{"formula": "AlN(0001), with NH2 on three in four of the top Al atoms and NH3 on the rest, after replacing 6.0 NH2 per nm² by Cl", "case": "1.00 nm² cell", "xc": "HSE06//r²SCAN+rVV10", "remark": "a rebuilt layer, which a real surface needn't reach; the polar slab has an unscreened field", "shift of the vacuum level from the unmodified surface (against the potential deep in the slab) [eV]": 2.20}
{"formula": "bromine-modified amorphous HfO2 in which 0.8 out of 6.7 OH per nm² have been substituted by Br", "case": "1.20 nm² slab cell", "xc": "r²SCAN+rVV10", "remark": "one patch of a glass that a learned potential made", "shift of the vacuum level from the unmodified surface (against the potential deep in the slab) [eV]": 0.73}